Simulation summary

- Sc5Fe [C2/m]: r2SCAN shear modulus 35.0 GPa, elastic modulus 87.7 GPa, Poisson ratio (ν) 0.25, density ρ 3.56 g/cm^3, incompressibility K 59.0 GPa, AU 0.31
- LaYPd [P21/c]: r2SCAN shear modulus 15.3 GPa, elastic modulus 41.6 GPa, Poisson ratio (ν) 0.36, density ρ 6.48 g/cm^3, incompressibility K 49.4 GPa, AU 0.15